First-principles data

BaCaWO3F4 [Cc, no. 9]; LDA (remark: doubtful: it includes the strain energy of another functional's geometry); energy of mixing from Ba2WO3F4 and Ca2WO3F4 in the Cc structure: -23.19 meV/atom